DFT results

According to HSE, Ga₉Mn₃Y (C2/m, monoclinic) (-1.5% uniaxial strain along [001]) has a magnetic moment per atom of 0.7 Bohr magnetons per atom.